First-principles data

formula, space group, system, theory, N(E) within ~0.2 eV of EF [states/eV per atom], mean carrier speed at the Fermi energy [10⁵ m/s]
CrRh, No. 51, at 2 GPa, r²SCAN, 0.996, 3.601